Q: What does DFT-HSE06 give for tetragonal Y2AgZn4Al3 (#115) (remark: doubtful)?
A: The electronic DOS in a window of about ±0.4 eV centered on the Fermi energy is 0.310 states/eV per atom.